| Compound | Symmetry | System | Theory | Remark | Result |
|---|---|---|---|---|---|
| the reaction TiCl4(g) + 2 SiCl4(g) + 6 H2(g) → TiSi2(s) + 12 HCl(g) | - | - | r2SCAN+rVV10//rev-vdW-DF2 | this method missed its lab check, putting depositions too far uphill | electronic reaction energy 9.66 eV; reaction free energy with each gas at 1 bar (200 °C) 7.39 eV; reaction free energy with each gas at 1 bar (300 °C) 6.91 eV; reaction free energy with each gas at 1 bar (400 °C) 6.44 eV |
| N,N'-diisopropylformamidine adsorbed on α-cristobalite SiO2(101) with 4.9 single silanols per nm² | - | non-dissociative adsorption, θ = 0.61 nm⁻² | r2SCAN+rVV10 | - | net Bader charge on the adsorbate 0.12 e; vacuum level shift on adsorption -0.34 eV |
| CoSi2 | Fm-3m | free-standing 0.61 nm thick (111) film, 6 atomic layers, both faces Si-terminated and cut 0.77 Å above the next Co layer, with 8.2 F atoms/nm² adsorbed in an ordered layer on the top face, 300 K, current along [1-21] | DFT (r2SCAN) | not checked against measurements | ballistic conductance per width (Fermi level shifted by -0.2 eV) 5.72 G₀/nm; ballistic conductance per width (Fermi level shifted by -0.1 eV) 5.02 G₀/nm; ballistic conductance per width (Fermi level shifted by +0.1 eV) 4.30 G₀/nm; ballistic conductance per width (Fermi level shifted by +0.2 eV) 4.72 G₀/nm |
| bare (0001) β-Si3N4 | - | surface N atom (bonded to 2 Si, and to Si of the adsorbate; 0.2 Å below the adsorbate-free surface's top heavy atom) beside reacted SiH2Cl2 (split into ClH2Si (on N and Si) and Cl (on Si)), at a coverage of 0.67/nm² | r2SCAN ΔSCF on r2SCAN+rVV10 geometries | its lab check passed, but had no case like this; the surface is metastable, as it has a lower form; other products may be lower | core-level N 1s binding energy (from the vacuum level of the adsorbate-free surface, calibrated to one measured line) 403.62 eV; core-level N 1s binding-energy shift (relative to the substrate's own line) 0.98 eV; initial-state part of the N 1s shift (relative to the substrate's own line) 0.86 eV; final-state (screening) part of the N 1s shift (relative to the substrate's own line) 0.12 eV |
| 6-atom Cu nucleus on a Ti(0001) substrate | - | unreacted with the surface | r2SCAN+rVV10 | this method missed its lab check; the slab's magnetism may be an artefact | energy of the heaped or upright form less the flat-lying form 1.27 eV |
| EI fragmentation TaF4(NCO) + e⁻ → [NCO]⁺ + TaF4 + 2e⁻ (gas phase) | - | - | ωB97M-V//ωB97X-D3(BJ) | not checked against measurements | thermochemical threshold energy at 0 K 16.22 eV |
| sapphire (Al2O3) | - | O vacancy, charge +1, spin 1/2, about C2 symmetry, nucleus: Al with 5 O at 1.79 to 1.96 Å, 2.94 Å from the atom with the most spin, mean of 2 alike | PBEsol on HSE06 geometries | the isotropic part lacks core polarization | isotropic ²⁷Al hyperfine coupling a 38.7 MHz; axial ²⁷Al hyperfine coupling b (A∥ = a + 2b) 5.90 MHz |
| the gas-phase dissociation CHF2CN⁻ (much stretched) → CHFCN⁻ + F | - | parent molecule: difluoroacetonitrile | ωB97M-V//ωB97X-D3(BJ) | not checked against measurements; the ion is at best metastable; a dipole-bound anion wouldn't show in this basis | dissociation energy at 0 K 2.79 eV |
| low-density a-InGaZnO4 model with ρ = 5.53 g·cm⁻³ | - | O atom (bonded to 2 In and 1 Ga at 1.86 to 2.15 Å), pristine, quenched model 3 | r2SCAN with semicore states | such values missed their lab check; a learned potential made the glass; the sign means little, as η is near 1 | quadrupole coupling C_Q of ¹⁷O 5.06 MHz |
| O_i defect in amorphous In-Ga oxide, cation ratio In:Ga = 1:1 | - | peroxo site, q = 0 geometry: d(O–Ga) = 1.90 Å, d(O–In) = 2.43 Å, d(O′–In) = 2.12 and 2.14 Å | hybrid DFT (HSE06) | a learned potential made the glass; not checked against measurements, and a related check on crystals missed; one site in one model | transition level above valence band (0/-2) 1.83 eV |
| Al(acac)(CH3)2 adsorbed on Al-terminated RuAl(100) | - | acac: acetylacetonate | rev-vdW-DF2 | this method missed its lab check | adsorption energy (negative if bound) -2.65 eV; formation energy (against Al(s), CH4(g), H2O(g) and H2(g)) 2.03 eV |
| bare monoclinic HfO2(001) | - | C atom (bonded to H and 2 C; one of 3 alike) of intact adsorbed pyridine, coverage 0.95 per nm² | HSE06 ΔSCF on r2SCAN+rVV10 geometries | its lab check passed, but had no case like this; the surface is metastable, as it has a lower form; a bond of the surface opens | core-level C 1s binding energy (from the vacuum level of the adsorbate-free surface, calibrated to one measured line) 291.20 eV |
| helium–iodine neutral-atom pair in isolation | - | lowest-lying state found, central collision (b = 0), energy in the centre-of-mass frame | scalar-relativistic CCSD(T) | not checked against measurements | distance of closest approach (at 1000 eV) 0.2901 Å; distance of closest approach (at 3000 eV) 0.1662 Å |
| clean NiSi(010) slab (Miller indices referred to the Pnma cell with b shortest) | - | F atom (in C4F6, which has no bond to the surface; bonded to C; F-C 1.30 Å; one of 2 alike) of reacted octafluorocyclobutane (split into C4F6 (with no bond to the surface) and 2 × F (on Si)), at a coverage of 0.89/nm² | PBEsol ΔSCF on r2SCAN+rVV10 geometries | not checked against measurements; the thin slab distorts; the surface is metastable, as it has a lower form; other products may be lower; a charge-transfer final state, so the main line may lie higher | core-level F 1s binding-energy shift (relative to F bonded to C in gaseous C4F8, after adding the adsorbate-free surface's work function) -1.70 eV |
| solute SiF3-NHSi(OH)3 in liquid H2O | - | bond at the dash intact, prior to any attack | ωB97M-V/SMD//B3LYP-D4 | - | Si-N Wiberg bond order (bond to the leaving group) 0.84; intrinsic atomic orbital charge on the central Si 2.09 e; intrinsic atomic orbital charge on the leaving N -1.24 e; HOMO energy -10.990 eV; LUMO energy (may be a diffuse state) 0.519 eV |
| the gas-phase dissociative ionization e⁻ + TiF3Cl → TiF2Cl⁺ + F + 2 e⁻ | - | - | CCSD(T)//ωB97X-D3(BJ) | not checked against measurements; some of this molecule's thresholds have a large triples correction | thermochemical threshold energy at 0 K 14.91 eV |
| Bi2Te3-type In2Te3 | R-3m | r2SCAN structure | LAK + Boltzmann transport with a constant mean free path | the same calculation in r2SCAN missed its lab check; without dispersion, so weakly bound layers or chains may lie too far apart; so anisotropic that a polycrystal's value can lie far from the mean | apparent carrier density from the size of the mean Hall coefficient at 295 K 0.625 ×10²² cm⁻³; Hall mobility at 295 K per nm of mean free path 1.28 cm²/(V s) |
| Al7BN8 | Cm | interstitial As, an ordered alloy | G₀W₀@r2SCAN + r2SCAN relaxation energies | a lower state may be missing; a charge may not be stable; the carriers may be the host's own; the host's gap may be too narrow; not converged with the cell's size; not checked against measurements | transition level above valence band (-2/-3) 5.24 eV |
| isolated slab with 5 metal-atom layers built from bulk P21/c Hf0.5Zr0.5O2 in the (111) orientation | - | Hf and Zr on alternating planes, each surface covered with 1 H2O per 49 Å² cell | r2SCAN+rVV10 | not checked against measurements; sensitive to the arrangement of H | mean bond length of OH bound to 1 cation (at the face with the higher vacuum level) 2.05 Å; mean Bader charge of OH bound to 1 cation (at the face with the higher vacuum level) -0.66 e; mean bond length of OH bound to 2 cations (at the face with the higher vacuum level) 2.12 Å; mean Bader charge of OH bound to 2 cations (at the face with the higher vacuum level) -0.67 e |
| OH on clean anatase TiO2(101) | - | non-dissociative adsorption, θ = 0.86 nm⁻² | rev-vdW-DF2//r2SCAN+rVV10 | not checked against measurements | adsorption energy (negative if bound) -1.00 eV |
| MoSi2 | I4/mmm | Ta on Si's site | DFT (r2SCAN) | - | Bader charge of Ta 1.04 e; magnetic moment of Ta 0.0 μB; relaxation volume 8.8 Å³; shortest Ta-Mo distance 2.64 Å; shortest Ta-Si distance 2.65 Å |
| a single Mo adatom on two layers of pseudomorphic W on Mo(110) | - | - | r2SCAN+rVV10 | not checked against measurements; the added element's arrangement is assumed | hopping diffusion barrier in the easiest direction 0.795 eV |
| an isolated pair of neutral He and Kr atoms | - | lowest electronic state found, relative to the separate atoms | scalar-relativistic LDA | the same calculation in r2SCAN missed its lab check on noble gases' repulsion below 80 eV | interaction energy (0.3 Å apart) 627.3 eV; interaction energy (0.35 Å apart) 449.3 eV; interaction energy (0.4 Å apart) 333.8 eV; interaction energy (0.45 Å apart) 252.5 eV; interaction energy (0.5 Å apart) 192.8 eV; interaction energy (0.6 Å apart) 115.1 eV |
| polar dissociation of an isolated RuF(OH) molecule to Ru(OH)⁺ and F⁻ by electron impact | - | - | B2GP-PLYP-D3(BJ)//ωB97X-D3(BJ) | not checked against measurements | thermochemical threshold energy at 0 K 9.39 eV |